compound	symmetry	case	functional	remark	result
AuBi	-	film with its surfaces parallel to the (10-10) planes, thickness ≈ 12 Å, Sn substituted for the outermost Bi	HSE06	-	density of states within about 0.2 eV of the Fermi level 0.291 states/eV per atom
Fe4Pt2Pd3	C2/m	(100) surface, t_film = 16.0 Å	HSE06	-	magnetic moment 1.67 μB/atom
BaTeS3	Pnma	(001) surface, t_film = 5.5 Å	HSE06	-	computed smallest direct gap 3.163 eV
Hf3Zr2Mn	Cmmm	(100) surface, t_film = 9.7 Å	LDA	-	work function 4.04 eV
Ba4Sr8Mg3In	I4mm	-	r2SCAN	-	computed band gap 0.00 eV
Ti2InN MAX phase	-	Hf-on-Ti substitution (HfTi), sublattice concentration 1/16	LDA	-	density of states within about 0.4 eV of the Fermi level 0.524 states/eV per atom
Cs2PoI6	Fm-3m	(111) surface, t_film = 13.5 Å	GAM	-	ionization potential 5.72 eV
Hf4Co7Ge6	Im-3m	In-on-Hf substitution (InHf), sublattice concentration 1/8	HSE06	-	substitution energy 2.37 eV
Ni5SiSeS	Cmcm	-	rev-vdW-DF2	-	volume 13.6 Å³/atom
MgSn2As2	R-3m	-	r2SCAN	-	formation energy -0.27 eV/atom
IrB2	Pmmn	(100) surface, t_film = 7.8 Å	r2SCAN	-	work function 5.24 eV
Ta4InSe4S4	F-43m	-	r2SCAN+SOC	-	density of states within about 0.4 eV of the Fermi level 0.471 states/eV per atom
V5MnRu6	Cmmm	(010) surface, t_film = 18.9 Å	WC	not the ground state; doubtful: it includes the strain energy of another functional's geometry	surface energy 2.91 J/m2
CaRuBN	P4/nmm	(100) surface, t_film = 5.4 Å	r2SCAN	-	density of states within about 0.2 eV of the Fermi level 0.503 states/eV per atom
SrCu2SnSb2	P-3m1	neutral Sb vacancy (VSb), 24-atom cell, μi = μi(pure element)	r2SCAN+SOC	doubtful: it includes the strain energy of another functional's geometry	formation energy 2.35 eV
Lu5Tl3	P63/mcm	neutral Tl vacancy, 32-atom cell, Tl-rich	HSE06	doubtful: it includes the strain energy of another functional's geometry	formation energy 2.05 eV